DFT results

rev-vdW-DF2 predicts that AlBiO₆Sr₂ (space group Fm-3m) (remark: doubtful) has a hole mass (harmonic mean over directions) of 0.981 m_e.